SevenNet-0 (machine-learned potential) predicts that NaAgPtH6 in P312 has a minimum optical phonon frequency ω_min at the Γ point (imaginary modes negative) of -136.1 1/cm.
PET-MAD-S 1.6 (machine-learned potential) gives ScAuGaAl₄ in P4/mmm a minimum optical phonon frequency ω_min at the Γ point (imaginary modes negative) of 89.04 1/cm.